[r²SCAN] amorphous InGaZnO4, In atom (neighbours O at 2.09, 2.10, 2.11, 2.11 and 2.18 Å; nearest metal In at 3.05 Å; 2.42 Å from the defect) at an O vacancy (charge +2; the missing O was bonded to 2 In, 1 Ga and 1 Zn; nearest metals Ga at 2.2 Å, Zn at 2.4 Å, In at 2.4 Å, In at 3.0 Å and Zn at 3.4 Å) (remark: such values missed their lab check, which had only other elements; a learned potential made the glass): quadrupole coupling C_Q of ¹¹⁵In = 140 MHz, field-gradient asymmetry η = 0.60
[LAK on r2SCAN geometries] amorphous In-Ga-Zn oxide (In:Ga:Zn = 3:1:2), In atom (bonded to 6 O; 3.05 Å from the defect) at interstitial H (charge -1; as H on metal; nearest metals Ga at 1.6 Å, Zn at 2.1 Å, In at 3.1 Å, Zn at 3.2 Å and In at 3.3 Å) (remark: such values missed their lab check, which had only other elements; a learned potential made the glass; usually not the lowest form at this charge; includes a lasting rearrangement of the glass): quadrupole coupling C_Q of ¹¹⁵In = 265 MHz
[r²SCAN] amorphous In-Ga-Zn oxide (In:Ga:Zn = 4:1:1), In atom (bonded to 5 O; 3.37 Å from the defect) at interstitial H (charge -1; as H on metal; nearest metals In at 1.8 Å, In at 2.0 Å, In at 2.9 Å, In at 3.0 Å and Ga at 3.0 Å) (remark: such values missed their lab check, which had only other elements; a learned potential made the glass; usually not the lowest form at this charge): quadrupole coupling C_Q of ¹¹⁵In = -126 MHz, field-gradient asymmetry η = 0.63
[LAK on r2SCAN geometries] amorphous In-Ga-Zn oxide (In:Ga:Zn = 4:2:3), In atom (bonded to 5 O; 3.80 Å from the defect) at an O vacancy (charge 0; the missing O was bonded to 3 In; nearest metals In at 1.5 Å, In at 2.1 Å, In at 2.5 Å, Zn at 2.8 Å and Zn at 3.3 Å) (remark: such values missed their lab check, which had only other elements; a learned potential made the glass): quadrupole coupling C_Q of ¹¹⁵In = -229 MHz